Formula  Space group  Case  Method  Remark  Calculated widest gap in the density of states around EF [eV]  Calculated ε(lowest unoccupied) − ε(highest occupied) [eV]
K4RuN6O12  R-3  neutral nitrogen-site vacancy (V_{N}), 46-atom simulation cell  MVS  -  1.060  1.060
KInBr3  P-3  Sr substituting for K (9-fold site), 1 in 8  r²SCAN  -  1.955  0.238
Cs2VBr6  Fm-3m  -  N12-SX  doubtful  1.718  1.718
RaCdSbF  P4/nmm  selenium replacing antimony (Se_{Sb}), 1/8 substitution  HSE  -  0.715  0.000